Compound; Symmetry; System; Method; Result
hexagonal Laves phase YOs₂; -; -; WC; electronic density of states near the Fermi level (within about 0.4 eV) 0.928 states/eV per atom
AlSi₅Ge₆; No. 8; middle dopant–dopant configuration; PET-OMAD-S (machine-learned potential); pair binding energy (negative = bound) 0.259 eV